Calculated properties

ordered HfS₀.₅SeTe₀.₅ (P3m1, trigonal), Br incorporated on the S sublattice, under +1.2% of biaxial strain in the (0001) plane (on the ordered crystal's own axes), 1 in 4 by PET-OMAD-S (machine-learned potential) (remark: doubtful: it includes the strain energy of another functional's geometry) => substitution energy 0.32 eV
titanium palladium silicide TiPdSi₂ (Pmn2₁, orthorhombic), (100)-oriented surface, 5.9 Å film by vdW-DF => work function 4.50 eV
intermetallic CoHf, (110) film, about 9 Å thick, with Be for the outermost Hf by PBEsol => mean distance to the nearest neighbour 2.310 Å, height between the outermost atoms 5.806 Å, distance from a replaced site to the nearest atom of the rest of the film 2.242 Å
HfGeO₄ (Pmn2₁, orthorhombic), vanadium incorporated on the Hf sublattice, 1 in 4 by PBEsol => substitution energy 3.58 eV